First-principles data

[DFT-HSE06] Al2GeS (I-42d, no. 122): mean atomic volume = 21.9 Å³/atom
[DFT-r2SCAN] Zn5Mn3 (Cmmm, no. 65): mean atomic volume = 14.1 Å³/atom
[r2SCAN+D4] Hg2TeCl3 (P2_1/c, no. 14): mean atomic volume = 28.3 Å³/atom
[DFT-r2SCAN] ZrHf5C4N2 (C2/m, no. 12): mean atomic volume = 12.3 Å³/atom
[DFT-r2SCAN] Ru2MnSn (Fm-3m): mean atomic volume = 14.9 Å³/atom
[DFT-r2SCAN] distrontium rhodate (I4_1/acd, no. 142): mean atomic volume = 13.7 Å³/atom
[r2SCANh] Al15GaZn16O16N16 (Cm, no. 8): mean atomic volume = 11.0 Å³/atom
[r2SCAN+rVV10] HgMg3S4 (I-42m, no. 121): mean atomic volume = 23.2 Å³/atom
[r2SCAN+rVV10] Ge2Se3 (P2_1/c, no. 14): mean atomic volume = 26.0 Å³/atom
[r2SCAN+U] Nb4CrCu8Y3Sr8O32 (P1, no. 1): mean atomic volume = 12.3 Å³/atom
[DFT-r2SCAN] Sn2Rh3Fe3 (Pmmm, no. 47): mean atomic volume = 14.8 Å³/atom
[DFT-r2SCAN] V15CuC8 (Cm): mean atomic volume = 10.8 Å³/atom